Computed values

| formula | space group | system | functional | remark | energy of substitution [eV] |
|---|---|---|---|---|---|
| ordered AlP₀.₆As₀.₄ | I4̄m2 | silicon dopant on an aluminum site (Si_Al) (next to 4 As), substitution level 1/25 | BLYP+D3 | doubtful: it includes the strain energy of another functional's geometry | 2.4 |
| Ge₂SiC₃ | Cm | indium dopant on a germanium site (In_Ge) (3-fold site), substitution level 1/12 | r2SCAN | - | 1.3 |
| NaAuTe | P6₃/mmc | iodine dopant on a tellurium site (I_Te), substitution level 1/8 | PBE+D3(BJ) | doubtful: it includes the strain energy of another functional's geometry | 0.0 |
| CaS | F-43m | As substituting for S, 1 in 16 | MACE-MPA-0 (machine-learned potential) | - | 2.4 |
| ordered Zr₀.₅Ti₀.₅Se₂ | P2/m | bismuth dopant on a zirconium site (Bi_Zr), +2.4% (100) epitaxial strain, dopant fraction 1/4 | r2SCAN | doubtful: it includes the strain energy of another functional's geometry | 4.4 |
| YScIn₂N₄ | R3m | zirconium dopant on an yttrium site (Zr_Y), substitution level 1/4 | SevenNet-0 (machine-learned potential) | - | 0.4 |
| PtPdGeSi | P2₁/m | bismuth dopant on a germanium site (Bi_Ge), substitution level 1/8 | r2SCAN+rVV10 | doubtful: it includes the strain energy of another functional's geometry | 1.4 |
| C | I4₁/amd | nitrogen on a lattice site (N_C), -1% (001) epitaxial strain, dopant fraction 1/32 | PBEsol | - | 4.1 |
| CoNiSi₄ | P4/mmm | copper dopant on a nickel site (Cu_Ni), substitution level 1/4 | PBE | - | 1.7 |
| TaSe2 | P63/mmc | Te substituting for Se, 1 in 16 | LDA | doubtful: it includes the strain energy of another functional's geometry | 0.8 |
| Heusler Co₂FeSi | - | vanadium dopant on an iron site, substitution level 1/8 | PBEsol | - | -0.1 |
| Cu₃SbSe₄ | I4̄2m | germanium dopant on an antimony site (Ge_Sb), substitution level 1/4 | PBE+D3(BJ) | doubtful: it includes the strain energy of another functional's geometry | -0.7 |
| LuFe₂ | Fd3̄m | copper dopant on an iron site (Cu_Fe), substitution level 1/16 | PET-OMat-S (machine-learned potential) | - | 0.1 |
| Mn₆Ni₁₆P₇ | Fm3̄m | chlorine dopant on a phosphorus site (Cl_P) (site 1 of 2), substitution level 1/7 | LDA | doubtful: it includes the strain energy of another functional's geometry | 3.5 |
| ordered Si₀.₅Ge₀.₂₅Sn₀.₂₅ | P3m1 | bismuth dopant on a germanium site (Bi_Ge), substitution level 1/9 | LDA | doubtful: it includes the strain energy of another functional's geometry | 1.2 |
| CdHgZnTe₃ | P3m1 | gallium dopant on a mercury site (Ga_Hg), (0001) biaxial strain ε∥ = -2.4% (ordered-cell indexing), 1 of 4 sublattice sites | PET-MAD-S 1.6 (machine-learned potential) | - | -0.5 |
| Hf₂GeSiTe₂ | P4̄m2 | tantalum dopant on a hafnium site (Ta_Hf), substitution level 1/8 | PBEsol | - | 1.3 |
| TiO₂ | Fd3̄m | gallium dopant on a titanium site (Ga_Ti), substitution level 1/8 | SevenNet-l3i5 (machine-learned potential) | - | 4.9 |
| Hf₂Zr₂NbN₅ | R3m | phosphorus dopant on a nitrogen site (P_N) (next to 3 Hf and 3 Nb), substitution level 1/20 | MACE-MPA-0 (machine-learned potential) | - | 1.9 |
| ordered MgS₀.₅Se₀.₅ | C2/m | phosphorus dopant on a sulfur site (P_S), -2.4% biaxial strain in the (112̄0) plane (cubic {110}), 1 in 9 substituted | PBEsol | doubtful | 3.0 |
| W₃MoSe₇Te | Cm | antimony dopant on a tungsten site (Sb_W) (site 1 of 3), substitution level 1/6 | vdW-DF2 | doubtful: it includes the strain energy of another functional's geometry | 3.4 |
| hexagonal H₂CdO₂ | - | silver dopant on a cadmium site (Ag_Cd), (0001) biaxial strain ε∥ = +1% (ordered-cell indexing), 1 of 6 sublattice sites | PET-OMat-S (machine-learned potential) | doubtful: it includes the strain energy of another functional's geometry | 2.7 |
| ordered Hf₀.₅Ti₀.₅Si₂ | Amm2 | tantalum dopant on a hafnium site (Ta_Hf), substitution level 1/9 | r2SCAN | - | 0.9 |
| CaCd₂P₂ | P3̄m1 | tin dopant on a phosphorus site (Sn_P), substitution level 1/12 | PBE+D3(BJ) | doubtful: it includes the strain energy of another functional's geometry | 1.7 |
| ordered Ge₀.₅Si₂.₅N₄ | Pm | oxygen dopant on a nitrogen site (O_N) (site 6 of 8), substitution level 1/24 | r2SCAN | doubtful | 1.4 |
| Ge₂Si₅ | R3m | boron dopant on a silicon site (B_Si) (site 3 of 10), substitution level 1/30 | PBEsol | - | 0.7 |
| FeAl₂O₄ | I4₁/amd | silver dopant on an iron site (Ag_Fe), substitution level 1/4 | PBEsol | - | 1.1 |
| Sb4Se3Te3 | Pm | As substituting for Te (site 1 of 3), 1 in 12 | PBE+D3(BJ) | doubtful | 0.6 |
| ordered MoS₀.₅Se₁.₅ | P3m1 | iodine dopant on a sulfur site (I_S), substitution level 1/4 | PBE+D3(BJ) | - | 1.7 |
| WMoSe₂Te₂ | P3m1 | antimony dopant on a selenium site (Sb_Se) (next to 3 W), substitution level 1/8 | PET-OMAD-S+D3(BJ) (machine-learned potential) | - | 1.5 |
| Ba₂AgSb | Fm3̄m | selenium dopant on an antimony site (Se_Sb), substitution level 1/8 | PBEsol | doubtful | -0.9 |
| MgZnSiGeO6 | R3 | Cd substituting for Mg, 1 in 4 | PBE | - | 4.0 |